Within LDA (VWN), ordered Cd0.5Hg0.5Te in Pmn21, No. 31 (remark: doubtful: it includes the strain energy of another functional's geometry) is found to have an excess enthalpy over a mechanical mixture of P42/mnm CdTe and P42/mnm HgTe of 3.946 meV per atom.